Calculated properties

crystal, case, functional, remark, "transition-state destabilization relative to the clean surface, both energies referenced to the gas (positive = less stable) [eV]"
elementary step CH3OH* → CH2OH* + H* on Mo(110) precovered with 2.3 cyclopentadienyl groups per nm², in-plane cell area 1.75 nm², RPBE//rev-vdW-DF2, the clean surface's cell may differ in width, 0.43
reaction Ru(EtCp)2* + O* → Ru(EtCp)* + cyclo[C(CH2CH3)(O)CHCHCHCH]* on Ru(0001) precovered with 5.0 O per nm², in-plane cell area 1.59 nm², r2SCAN+rVV10//rev-vdW-DF2, the same calculation in rev-vdW-DF2 missed its lab check on clean surfaces' barriers; the clean surface's value is doubtful; DFT didn't follow the whole path; the clean surface's cell may differ in width; it binds differently on the clean surface, 1.68